DFT-PBEsol gives a neutral Ga vacancy (V_{Ga}) (6-fold site) in Ga4Ru3 [No. 2] (supercell of 35 atoms, under gallium-rich conditions) a formation enthalpy of 2.1 eV.
DFT-PBEsol predicts that the (100) face of FeSr2O3Cl [No. 129] (5.8 Å slab) (remark: not the ground state) has a surface energy per unit area of 0.9 J m-2.
DFT-PBE gives the (010) face of NiCoGeSi [No. 26] (17.5 Å slab) a N(E) within ~0.2 eV of EF of 0.363 states/eV per atom.
DFT (r2SCAN) predicts that the (11-20) surface of RuPt [P-6m2] (5.5 Å film) has a surface energy per unit area of 2.5 J m-2.
r2SCAN+rVV10 predicts that Zn substituting for Al (Zn_{Al}) in AlGaB4N6 [No. 8] (site fraction 1/6) (remark: doubtful: the moment doesn't fit the electron count, so bands are partly filled on this k-mesh) has a calculated max. energy gap near EF of 4.443 eV and a calculated energy of the lowest unoccupied state relative to the highest occupied state of 0.000 eV.
DFT (r2SCAN) gives Pb substituting for Ga (site 3 of 4) in Ga2AlP3 [P3m1] (1 in 12) (remark: doubtful) a net spin magnetization integrated over the cell of 0.250 μ_B and a largest local magnetic moment (spin contribution) of 0.027 μ_B.
Experiment gives bulk Sb2Te3 (tetradymite, R-3m) a band gap of 0.3 eV (298 K). hybrid DFT (HSE06) predicts that a freestanding sheet of Sb2Te3 [No. 166] (2-layer-thick film) has a calculated energy band gap of 0.6 eV.
SCAN gives Li6SbBi [No. 166] (-0.5% biaxial epitaxial strain on (0001), i.e. {111} referred to the cubic parent cell) a calculated max. energy gap near EF of 0.655 eV and a calculated energy of the lowest unoccupied state relative to the highest occupied state of 0.655 eV.
PET-OMat-S (machine-learned potential) gives CuSn4 [Ccce] a cell volume per atom of 25 A^3/atom.
DFT (r2SCAN) gives Lu2LaCs3S6 [No. 12] a heat of formation of -2.1 eV per atom.
PBE+D4 gives the (010) face of Hg3Cd2Se2Te3 [No. 8] (6.9 Å slab) (remark: doubtful: it includes the strain energy of another functional's geometry) a surface energy per unit area of 0.3 J m-2.
DFT-PBEsol predicts that La substituting for Ba (20-fold site) in orthorhombic Ba2SiO4 [Pnma] (1 in 8) (remark: doubtful) has a largest local magnetic moment (spin contribution) of 0.183 μ_B.
DFT-PBE gives the (010) face of MoTi [No. 65] (11.7 Å slab) an average nearest-neighbor distance of 2.677 Å, a z_max − z_min of the slab's atomic positions of 9.329 Å and a minimum interatomic distance of 2.674 Å.
PET-MAD-S 1.6 (machine-learned potential) predicts that GaAlIn6Te8 [No. 38] has a cell volume per atom of 33 A^3/atom.
DFT-PBEsol predicts that Se substituting for Bi (Se_{Bi}) in BiLi3 [No. 194] (site fraction 1/6) (remark: doubtful: the moment doesn't fit the electron count, so bands are partly filled on this k-mesh) has a net spin magnetization integrated over the cell of 0.778 μ_B and a largest local magnetic moment (spin contribution) of 0.007 μ_B.
DFT-PBEsol gives the (001) face of monoclinic NiP2 (12.1 Å slab) a work function Φ of 5.1 eV.